First-principles data

With DFT (r2SCAN), we obtain for Sc2Hf5NbN8 (space group P63/mmc) a formation energy of -1.94 eV per atom.
With r2SCAN+rVV10, we obtain for LiSnSi$_{3}$P$_{4}$ (space group C2/m) a volume of 20.7 Å³ per atom.